Compound & Space group & System & Method & Remark & Result \\
\hline
Mg8Ag6Sn & R-3 & (10-11) surface, 12.8 Å film & HSE06 & - & density of states N(E) averaged over approximately EF ± 0.2 eV 0.353 states/eV per atom \\
rhombohedral Ti2FeCoSb2 & R3m, rhombohedral & - & r2SCAN & doubtful & density of states N(E) averaged over approximately EF ± 0.2 eV 0.469 states/eV per atom; spin polarization P close to the Fermi level -88.80 %; G_Hill 71.58 GPa; aggregate Young's modulus Y (VRH) 181.1 GPa; elastic stiffness coefficient c11 216.9 GPa; elastic stiffness coefficient c12 84.66 GPa \\
orthorhombic Nb8Ir & Fmmm, orthorhombic & (001) surface plane, t_film = 13.7 Å & r2SCAN+SOC & - & density of states N(E) averaged over approximately EF ± 0.2 eV 0.903 states/eV per atom \\
hexagonal Ta & P63/mmc, hexagonal & (0001) surface plane, t_film = 9.3 Å & HSE06 & - & density of states N(E) averaged over approximately EF ± 0.2 eV 0.820 states/eV per atom \\